1. 4H-SiC (P63mc, No. 186), Mg–Mg complex (Mg_Si–Mg_Si), kk configuration on Si sites, total magnetic moment 2 μ_B for q = -2 and 1 μ_B for q = -3: DFT-r2SCAN (remark: the spin is unsure; the pair isn't bound at some charges; such values missed their lab check) 0 K emission peak width (FWHM) for capture of a CBM electron by the -2 charge state 0.30 eV, photoluminescence linewidth at 0 K for recombination of a valence-band hole with the defect in charge state -3 0.27 eV
2. C (Fd-3m, No. 227), C self-interstitial (C_i), net spin moment: 1 μB for charge -1, 0 μB for charge -2, metastable defect configuration for charge -1: HISS (remark: such values missed their lab check) 0 K emission peak width (FWHM) for capture of a CBM electron by the -1 charge state 0.20 eV, photoluminescence linewidth at 0 K for recombination of a valence-band hole with the defect in charge state -2 0.20 eV